reaction FeCl(CO)4(g) + e⁻ → Fe(CO)4(g) + Cl⁻(g)
functional: PBE0-D3(BJ)//ωB97X-D3(BJ)
remark: not checked against measurements; a ground state's spin is unsure
thermochemical threshold E_th(0 K): -0.45 eV

the gas-phase dissociative electron attachment e⁻ + RhS2 → RhS + S⁻
functional: B2GP-PLYP-D3(BJ)//ωB97X-D3(BJ)
remark: not checked against measurements; a ground state's spin is unsure; a species has a lower, rearranged form
thermochemical threshold E_th(0 K): 1.39 eV

SiO⁺ + I + 2e⁻ channel in electron ionization of gaseous SiOI
functional: ωB97M-V//ωB97X-D3(BJ)
remark: not checked against measurements
thermochemical threshold E_th(0 K): 11.85 eV

electron-impact cracking of Mo(NH2)2 gas to Mo(NH2)⁺ + NH2 + 2e⁻
functional: ωB97M-V//ωB97X-D3(BJ)
remark: not checked against measurements
thermochemical threshold E_th(0 K): 10.34 eV

gas-phase dissociative electron attachment e⁻ + FeCpCl(CO) → FeCl(CO)⁻ + Cp
functional: B2GP-PLYP-D3(BJ)//ωB97X-D3(BJ)
remark: not checked against measurements; a ground state's spin is unsure
thermochemical threshold E_th(0 K): 1.29 eV

gas-phase dissociative electron attachment e⁻ + GaMeBr → GaMe + Br⁻
functional: B2GP-PLYP-D3(BJ)//ωB97X-D3(BJ)
remark: not checked against measurements
thermochemical threshold E_th(0 K): -0.84 eV

gas-phase dissociative ionization e⁻ + SiF3(Me-amd) → SiF2(Me-amd) + F⁺ + 2 e⁻, Me-amd: N,N'-dimethylacetamidinato
functional: r²SCAN-D4//ωB97X-D3(BJ)
remark: not checked against measurements
thermochemical threshold E_th(0 K): 24.27 eV

gas-phase ion-pair formation e⁻ + TiCl3(OSiMe3) → TiCl3⁻ + OSiMe3⁺ (rearranged) + e⁻
functional: PBE0-D3(BJ)//ωB97X-D3(BJ)
remark: not checked against measurements
thermochemical threshold E_th(0 K): 8.69 eV

gas-phase dissociative ionization e⁻ + RhCp(CO)(PH3) → Rh(CO)(PH3)⁺ + Cp + 2 e⁻
functional: ωB97M-V//ωB97X-D3(BJ)
remark: not checked against measurements; a ground state's spin is unsure
thermochemical threshold E_th(0 K): 10.48 eV

the gas-phase dissociative electron attachment e⁻ + VO(OH)2 → VO(OH)⁻ + OH
functional: B2GP-PLYP-D3(BJ)//ωB97X-D3(BJ)
remark: not checked against measurements
thermochemical threshold E_th(0 K): 3.69 eV

the gas-phase dissociative electron attachment e⁻ + CH2FCl → CH2F⁻ + Cl
functional: B2GP-PLYP-D3(BJ)//ωB97X-D3(BJ)
remark: not checked against measurements
thermochemical threshold E_th(0 K): 3.39 eV

gas-phase dissociative ionization e⁻ + SiH(NsBu2) → Si(NsBu2)⁺ + H + 2 e⁻
functional: PBE0-D3(BJ)//ωB97X-D3(BJ)
remark: not checked against measurements
thermochemical threshold E_th(0 K): 8.88 eV

the gas-phase dissociative ionization e⁻ + Ru(PhEt) → Ru + PhEt⁺ + 2 e⁻, PhEt: ethylbenzene
functional: r²SCAN-D4//ωB97X-D3(BJ)
remark: not checked against measurements; an atom's spin-orbit lowering may be too small
thermochemical threshold E_th(0 K): 10.37 eV

gas-phase dissociative ionization e⁻ + P(iPr)Cl2 → PCl2 + iPr⁺ + 2 e⁻
functional: r²SCAN-D4//ωB97X-D3(BJ)
remark: not checked against measurements
thermochemical threshold E_th(0 K): 9.89 eV

the gas-phase dissociative ionization e⁻ + MoCpH(CO)3 → MoH(CO)3⁺ + Cp + 2 e⁻
functional: ωB97M-V//ωB97X-D3(BJ)
remark: not checked against measurements
thermochemical threshold E_th(0 K): 12.13 eV

reaction Ti(SiH3)Cl3(g) + e⁻ → Ti(SiH3)Cl2⁺(g, rearranged) + Cl⁻(g) + e⁻
functional: PBE0-D3(BJ)//ωB97X-D3(BJ)
remark: not checked against measurements
thermochemical threshold E_th(0 K): 8.42 eV